crystal  space group  method  larger of the electron and hole Fröhlich coupling constants
BrCl$_{2}$Rb$_{3}$  No. 123  PBEsol's bands and phonons, by Fröhlich's formula  10.8